rutile germanium dioxide (100) [P4_2/mnm, #136], 8.8 Å thick film | GGA-PBEsol | ionization energy 8.4 eV